Calculated properties

zinc-blende AlAs, V(As), total spin moment of 0 μB in the +1 charge state and 1 μB in the 0 charge state by DD-r2SCAN (remark: one charge is never the lowest (negative U); such values missed their lab check) → photoluminescence linewidth at 0 K for recombination of a valence-band hole with the defect in charge state 0 0.23 eV
zinc-blende InP (F-43m), In on P's site, net spin 2 μB at charge 0 and 1 μB at charge -1 by HISS (remark: such values missed their lab check) → PL FWHM (0 K, electron capture, initial charge 0) 0.17 eV, photoluminescence linewidth at 0 K for recombination of a valence-band hole with the defect in charge state -1 0.16 eV
Si–C cleavage reaction Si(OSiH3)2(OH)–CH3 + 2 HF in water (cluster model of low-k OSG), associative reaction path, 1 M etchant as a preformed complex, 3 added explicit waters by PBE0-D3(BJ)/SMD//B3LYP-D4 (remark: this method missed its lab check) → relative Gibbs energy of the pre-reactive complex (25 °C, separated reactants as zero) 26.2 kJ mol⁻¹, G_rel of the Si–F bond-forming, H-transfer transition state TS1 (25 °C, zero at separated reactants) 78.5 kJ mol⁻¹, Gibbs free energy of the intermediate (adduct) relative to the separated reactants at 25 °C 62.6 kJ mol⁻¹, relative Gibbs energy of TS2 at 25 °C (Si-C cleavage and 2 H transfers, separated reactants = 0) 173.8 kJ mol⁻¹, Gibbs energy ΔG of the post-reactive complex relative to the reactants at infinite separation (25 °C) -68.3 kJ mol⁻¹
Si2Cl6 adsorbed on a Ni/Si-terminated NiSi(111) slab already carrying 1.9 dmap per nm², 1.54 nm² cell, dmap: 1-dimethylamino-2-propoxide by rev-vdW-DF2 (remark: this method missed its lab check on clean surfaces; the layer has a lower arrangement that the search missed) → adsorption energy, with more negative values meaning stronger binding -0.56 eV
bare GaN(10-10), C atom (bonded to 3 H and Al; one of 2 alike) of intact adsorbed AlMe2Cl, coverage 1.01 per nm² by PBEsol ΔSCF on r2SCAN+rVV10 geometries (remark: not checked against measurements; at best metastable, as a reacted form is lower) → C 1s binding energy shift relative to C bonded to 3 H and Al in gas-phase AlMe2Cl -2.10 eV
Mo (Im-3m, #229), pair of substitutional tantalum (replacing molybdenum) and interstitial hydrogen atoms, 108-site cell, d_pair = 2.85 Å, 2 host neighbors in common, CN(H–Mo) = 4 by RPBE on rescaled r2SCAN geometries (remark: not checked against measurements) → E_b (positive if bound) 0.044 eV
Al(CH3)2Cl + PH3 → Al(CH3)2(PH2) + HCl (gas-phase protonolysis) by ωB97X-D3(BJ) → S(products) − S(reactants) at 298 K and 1 bar 4.8 J/(mol K), ΔZPVE from reactants to products -4.3 kJ mol⁻¹
hexagonal La2O3 (P-3m1), vanadium (V, which isn't a vacancy) on La's site, net spin 0 μB at charge +2 and 1 μB at charge +1 by HISS (remark: such values missed their lab check) → PL FWHM (0 K, electron capture, initial charge +2) 0.58 eV
gaseous Mo(OH)3, name: trihydroxomolybdenum by binary-encounter-Bethe (BEB) theory on G0W0 levels//ωB97X-D3(BJ) (remark: not checked against measurements) → peak electron-impact TICS 11.9 Å², peak position of the electron-impact ionization cross section 84 eV
the reaction CHCHCHCHCH* + O* → CHCHCCHCH* + OH* on Rh(100) by r2SCAN+rVV10//rev-vdW-DF2 (remark: the same calculation in rev-vdW-DF2 missed its lab check) → reaction barrier referenced to the separately adsorbed reactants 1.36 eV
gas-phase ligand exchange MoO2(acac)2 + BH3 → MoH(O)2(acac) + BH2OC(CH3)(CHC(CH3)(O)), acac: acetylacetonate by ωB97X-D3(BJ) → newly formed Mo–H bond distance in product 1 1.70 Å, Mayer bond index for the Mo-H bond formed in the first product 0.92, first product's Hirshfeld charge on molybdenum 0.86 e, r_B–O (new bond in product 2) 1.53 Å, MBO of the newly formed B–O bond in product 2 1.58, charge on the boron centre in the second product by Hirshfeld partitioning 0.06 e
alpha-Al2O3, H(i)–Ga(Al) pair, spin state with total moment 0 μB for defect charge +1 and 1 μB for defect charge 0, metastable form of the defect at charge 0 by DFT-r2SCAN (remark: one charge is never the lowest (negative U); this method missed its lab check) → (+1/0) level relative to the valence band maximum 6.09 eV, (+1/0) level's depth below the conduction band minimum 1.06 eV
CCHCC(O)CH2CH2CC adsorbed on Ir(100) by optB88-vdW//rev-vdW-DF2 (remark: the same calculation in rev-vdW-DF2 missed its lab check) → formation energy w.r.t. CH4(g) + H2O(g) + H2(g) 7.61 eV
ZrO2 (polar orthorhombic Pca2₁) doped with Ba on 6.25% of the cation sublattice and charge-balanced by vacancies on 3.12% of O sites, (111) film, biaxial strain ε = +2%, one Zr30Ba2O62 quasirandom cell, lowest-lying unconstrained +P to −P path found, 32 f.u. by HSE06 on r2SCAN+rVV10 geometries (remark: not checked against measurements; the polar phase is strongly distorted) → polarization switching barrier 51.6 meV per formula unit
interstitial C near the interface of Al2O3 on 4H-SiC(0001), 5.4 Å into the 4H-SiC from interface 2, the C face, (000-1), of 4H-SiC against Al2O3, bonded to 1 C + 2 Si at charge +2, bonded to 4 Si at charge -2 by DFT-HSE06 (remark: one site in one model; shallow levels aren't counted; the defect moves or rebonds away from this site; its depth differs with its charge) → stable charge state in the p-type limit (E_F at the top of the 4H-SiC valence band) 2 e, stable charge state at the CBM of 4H-SiC -2 e
zinc-blende GaP (F-43m, #216), V(Ga)–Te(P) pair, charge -1, spin 1/2, about Cs symmetry, nucleus: P with 4 Ga at 2.36 to 2.38 Å, 3.79 Å from the atom with the most spin by PBEsol on HSE06 geometries → local spin population from Voronoi analysis 0.037 electrons